compound & case & functional & remark & result \\
\hline
single As_Si defect 3.0 Å beneath the Si-terminated NiSi$_{2}$(111) surface & - & rev-vdW-DF2 & this method missed its lab check on pure metals & substitution energy (As taken from gaseous AsH3 minus 3/2 H2, Si returned to solid Si) 0.02 eV; segregation energy (from the like site 4.6 Å deep, negative if this site is favored) 0.03 eV \\
one Pt atom filling a monovacancy 4.7 Å beneath the Al(111) surface & - & r2SCAN+rVV10 on rescaled rev-vdW-DF2 geometries & the same calculation in rev-vdW-DF2 missed its lab check on pure metals; run without spin, though it may be magnetic & substitution energy (Pt taken from solid Pt, Al returned to solid Al) -1.92 eV \\
Ru in place of one Nb atom 2.2 Å below the Nb(110) surface & - & rev-vdW-DF2 & this method missed its lab check on pure metals & substitution energy (Ru taken from solid Ru, Nb returned to solid Nb) -0.69 eV; segregation energy (from the like site 4.6 Å deep, negative if this site is favored) 0.37 eV \\
Hf in place of one Ru atom 4.6 Å below the Ru(10-10) surface & - & BEEF-vdW on rescaled rev-vdW-DF2 geometries & the same calculation in rev-vdW-DF2 missed its lab check on pure metals & substitution energy (Hf taken from solid Hf, Ru returned to solid Ru) -0.76 eV \\
single S_Al defect 4.0 Å beneath the Al-terminated Al$_{3}$Ti(110) surface & - & RPBE on rescaled rev-vdW-DF2 geometries & the same calculation in rev-vdW-DF2 missed its lab check on pure metals & substitution energy (S taken from gaseous H2S minus H2, Al returned to solid Al) 0.10 eV \\
O in place of one Ni atom 4.0 Å below the Ni/Si-terminated NiSi(111) surface & axes b < a < c, O relaxes off the site & RPBE on rescaled rev-vdW-DF2 geometries & the same calculation in rev-vdW-DF2 missed its lab check on pure metals; a whole plane shifted sideways, so it may depend on the slab's size & substitution energy (O taken from gaseous H2O minus H2, Ni returned to ferromagnetic solid Ni) 2.46 eV \\
Cl substituting for one Sc atom at a depth of 2.6 Å in Al/Sc-terminated Al$_{3}$Sc(111) & Cl moves off-site on relaxation & RPBE on rescaled rev-vdW-DF2 geometries & the same calculation in rev-vdW-DF2 missed its lab check on pure metals & substitution energy (Cl taken from gaseous HCl minus ½ H2, Sc returned to solid Sc) 3.43 eV; segregation energy (from the like site 4.9 Å deep, negative if this site is favored) -1.11 eV \\
Zn-substituted C54-TiSi$_{2}$(111) (Si-terminated, one Si → Zn, site depth 4.4 Å) & c > b > a cell setting & r2SCAN+rVV10 on rescaled rev-vdW-DF2 geometries & the same calculation in rev-vdW-DF2 missed its lab check on pure metals; the clean surface is partly reconstructed & substitution energy (Zn taken from solid Zn, Si returned to solid Si) 0.86 eV \\
Si in place of one N atom 2.4 Å below the N-terminated ε-TaN(10-11) surface & - & r2SCAN+rVV10 on rescaled rev-vdW-DF2 geometries & the same calculation in rev-vdW-DF2 missed its lab check on pure metals & substitution energy (Si taken from solid Si, N returned to gaseous NH3 minus 3/2 H2) 5.43 eV; segregation energy (from the like site 4.8 Å deep, negative if this site is favored) -0.49 eV \\
Zn_Co defect 0.9 Å beneath the Co/Si-terminated (100) surface of CoSi & Zn moves off-site on relaxation & BEEF-vdW on rescaled rev-vdW-DF2 geometries & the same calculation in rev-vdW-DF2 missed its lab check on pure metals; the clean slab may be magnetic & substitution energy (Zn taken from solid Zn, Co returned to ferromagnetic solid Co) 0.98 eV \\
single Ru-for-Pd substitution in the uppermost atomic plane of Pd(111) & - & r2SCAN+rVV10 on rescaled rev-vdW-DF2 geometries & the same calculation in rev-vdW-DF2 missed its lab check on pure metals; magnetic, but relaxed without spin & substitution energy (Ru taken from solid Ru, Pd returned to solid Pd) 1.03 eV; segregation energy (from the like site 4.5 Å deep, negative if this site is favored) 0.47 eV \\
Ru in place of one Ni atom in the top plane of the Ni-terminated δ-Ni2Si(100) surface & axes b < a < c & RPBE on rescaled rev-vdW-DF2 geometries & the same calculation in rev-vdW-DF2 missed its lab check on pure metals; the clean slab may be magnetic & substitution energy (Ru taken from solid Ru, Ni returned to ferromagnetic solid Ni) 0.69 eV \\